Calculated properties

With optB88-vdW//rev-vdW-DF2, we obtain for BC_ad → B_ad + Cad on RuAl(100) (Al termination) (remark: the same calculation in rev-vdW-DF2 missed its lab check) an activation energy (Ea) relative to the adsorbed reactant state of 2.18 eV.
With optB88-vdW//rev-vdW-DF2, we obtain for CH2CHCHO(a) → CH2CHCO(a) + H(a) on the Rh(111) facet (remark: not checked against measurements) a reaction energy with each species adsorbed separately of -0.17 eV.
With ωB97M-V/SMD//B3LYP-D4, we obtain for the aqueous cleavage of the Si-Si bond of Si(SiH3)(NH2)(OH)-SiH3 (a cluster model of silicon with nitrogen) by water (neat H₂O, associative path, 3 added explicit H₂O) (remark: this method missed its lab check) a largest free energy barrier at 25 °C measured from the reactants or any preceding minimum of 72.7 kJ/mol and a log10 of the reaction rate per bond in 1/s from the Eyring equation for pure water at 25 °C of 0.1.
With scalar-relativistic r²SCAN, we obtain for an isolated neutral N–Zr atom pair (lowest state identified, atoms colliding head-on, vs. initial relative kinetic energy) (remark: not checked against measurements) a distance of closest approach r0 at E = 300 eV of 0.626 Å, a distance of closest approach r0 at E = 1000 eV of 0.4156 Å and a distance of closest approach r0 at E = 3000 eV of 0.2682 Å.
Calculations on 2-atom Sn nucleus on a Mo(110) substrate (lowest-energy geometry found, no chemical reaction with the support) with RPBE (remark: the same calculation in r2SCAN+rVV10 missed its lab check) yield a binding energy per atom relative to isolated adatoms (positive = bound) of 0.08 eV, an adatom detachment energy (one atom, final state an isolated adatom) of 0.15 eV and an average binding energy per atom of the supported cluster, free-atom reference (positive = bound) of 3.94 eV.
With transition-state theory with Eckart tunneling on CCSD(T)//ωB97X-D3(BJ), we obtain for the gas-phase formation of RuOClF3 and HF from RuOF4 and HCl by protonolysis (remark: the same calculation in ωB97M-V missed its lab check on rates; part of the path wasn't followed, so the barrier may be higher; its basis overbinds saddles with such heavy atoms, so the barrier is probably too low) a log10 of the high-pressure-limit rate constant (cm³ molecule⁻¹ s⁻¹) at 100 °C of -18.4, a log10 of the high-pressure-limit rate constant (cm³ molecule⁻¹ s⁻¹) at 200 °C of -17.3, a log10 of the high-pressure-limit rate constant (cm³ molecule⁻¹ s⁻¹) at 300 °C of -16.5 and a log10 of the high-pressure-limit rate constant (cm³ molecule⁻¹ s⁻¹) at 400 °C of -15.9.
With DD-PBE0, we obtain for interstitial H in amorphous In-Ga oxide (In:Ga = 1:1) (180-atom sample no. 8) (remark: a learned potential made the glass; the activation energy is too high, to judge by measurements) an effective long-range hopping barrier with the deepest site as energy zero, charge +1 of 1.64 eV.
With r²SCAN-D4//ωB97X-D3(BJ), we obtain for the gas-phase dissociation SnMe3(NMe2) → SnMe2(NMe2) + CH3 (remark: not checked against measurements) a bond dissociation energy D_0 of 2.45 eV.
Calculations on Ge2H6 adsorbate on a hydroxylated α-Al2O3(0001) surface with a bridging OH coverage of 15.3 per nm² (molecular adsorbate, areal density 0.73 nm⁻²) with r²SCAN+rVV10 yield a minimum nonbonded H(ads)···H(surf) distance of 2.03 Å, a largest Δr(Ge–H) upon adsorption of 0.005 Å and a maximum change in Ge–Ge bond length upon adsorption of 0.003 Å.
Calculations on an adsorbed molybdenum cluster of 2 atoms on single-layer MoTe2 (lowest-energy geometry found, no chemical reaction with the support) with r²SCAN+rVV10 (remark: this method missed its lab check; rests on an intact structure that is metastable against reacting with the surface) yield an E_form per atom (vs. bulk metal) of 4.01 eV and an average binding energy per atom of the supported cluster, free-atom reference (positive = bound) of 1.98 eV.
With RPBE ΔSCF on r²SCAN+rVV10 geometries, we obtain for a C atom (bonded to 3 H and C; C-C 1.51 Å) of intact adsorbed acetone on uncovered (110) face of tungsten (surface concentration Γ = 0.88 nm⁻²) (remark: not checked against measurements) a core-level C 1s binding-energy shift (relative to C bonded to 3 H and C in gaseous acetone, after adding the adsorbate-free surface's work function) of -1.86 eV.
Calculations on the gas-phase dissociative electron attachment e⁻ + SiHMe → SiH⁻ + CH3 with CCSD(T)//ωB97X-D3(BJ) (remark: not checked against measurements) yield an Eth (thermochemical, 0 K) of 1.86 eV.